Computed values

* NaCl-type BaO: PBEsol theoretical lowest direct band-gap energy E_dir 1.883 eV [measured: smallest direct gap 3.98 eV (NaCl type, single crystal, 2 K, direct gap at X point)]
* ordered Mg0.5Hg0.5S0.75Se0.25 (R3m): TASK theoretical lowest direct band-gap energy E_dir 1.262 eV
* ordered Zr0.75Ti0.25O2 (P-43m), external pressure of 7.5 GPa: HSE06 theoretical lowest direct band-gap energy E_dir 5.288 eV, orientationally averaged effective hole mass (harmonic average) 2.223 m_e
* CuH2NaS2 (Pm): PBEsol theoretical lowest direct band-gap energy E_dir 1.499 eV
* As2Cu2Th (P-3m1): HSE06 theoretical lowest direct band-gap energy E_dir 0.968 eV
* GeS2 (P41212): GW (G0W0 from HSE06) theoretical lowest direct band-gap energy E_dir 4.155 eV
* BaBi2HfO6 (R3), cell parameters taken from SrBi2HfO6: DD-RSH-CAM theoretical lowest direct band-gap energy E_dir 4.670 eV, median energy of optical transitions 8.263 eV
* CaC2 (I4/mmm), +1.5% biaxial strain in the (001) plane: mBJ theoretical lowest direct band-gap energy E_dir 3.298 eV
* Cd2GeP4Pb (I-4), cell parameters taken from Zn2GePbP4: HSE06 theoretical lowest direct band-gap energy E_dir 1.446 eV
* Al2As3B4N3 (Amm2), cell parameters taken from Ga2B4N3As3: r²SCAN theoretical lowest direct band-gap energy E_dir 1.144 eV
* ordered In0.125Al0.875As0.875P0.125 (Cm), external pressure of 8 GPa: HSE06 theoretical lowest direct band-gap energy E_dir 1.940 eV
* La2PtO4 (I4/mmm): HSE06 (remark: doubtful) theoretical lowest direct band-gap energy E_dir 1.656 eV